Calculated properties

otherwise chlorine-covered, 2×1-reconstructed (001) surface of silicon, reaction BCl3(g) → BCl2* + Cl* (dissociative adsorption) at the two atoms of one dimer (bare Si and bare Si), 2.36 nm² surface cell by transition-state theory on HSE06-D3(BJ)//r²SCAN+rVV10 with a ωB97M-V cluster correction (remark: r2SCAN+rVV10 missed its lab check on barriers; a barrierless path may exist) → log10 of the rate constant of crossing the barrier in s⁻¹ (from the adsorbed state, 800 °C) 11.2, log10 of the rate constant of crossing the barrier in s⁻¹ (from the adsorbed state, 1000 °C) 11.3
amorphous SiO2 with 4.1 OH/nm², reaction O-SiH(NMe2)2* → O-SiH2(NMe2)* + MeN=CH2 (β-hydride elimination; following O-H* + SiH(NMe2)3 → O-SiH(NMe2)2* + HNMe2; the grafted Si is bonded to one O of the surface), surface cell area 1.45 nm² by transition-state theory on RPBE//r²SCAN+rVV10 (remark: not checked against measurements; one patch of a glass that a learned potential made) → log10 of the rate constant of crossing the barrier in s⁻¹ (100 °C) -28.0, log10 of the rate constant of crossing the barrier in s⁻¹ (200 °C) -19.6, log10 of the rate constant of crossing the barrier in s⁻¹ (300 °C) -14.1, log10 of the rate constant of crossing the barrier in s⁻¹ (400 °C) -10.2
otherwise clean Si(001)-2×1, with its top three layers of Ge, reaction H* + H* → H2(g) (recombinative desorption) at the two atoms of one dimer (Ge-H and Ge-H), 2.36 nm² cell by transition-state theory on RPBE//r²SCAN+rVV10 (remark: r2SCAN+rVV10 missed its lab check on barriers; a higher saddle may lie on the way; other bonds change too; the surface rearranged as it relaxed) → log10 of the rate constant of crossing the barrier in s⁻¹ (400 °C) 1.2, log10 of the rate constant of crossing the barrier in s⁻¹ (600 °C) 4.1, log10 of the rate constant of crossing the barrier in s⁻¹ (800 °C) 5.9, log10 of the rate constant of crossing the barrier in s⁻¹ (1000 °C) 7.1